Crystal & Symmetry & Functional & Spread of the superconducting gap over the Fermi surface in r2SCAN [%] & Coherence length without defects in r2SCAN [nm] & London penetration depth without defects in r2SCAN [nm] & Product of λ and the phonons' mean square energy in r2SCAN [meV²] & Logarithmic mean energy of the phonons that couple in r2SCAN [meV] & Thermodynamic critical field at 0 K [mT] \\
\hline
NbPd & P4/mmm & r2SCAN & 100 & 250 & 37 & 187 & 17.1 & 28 \\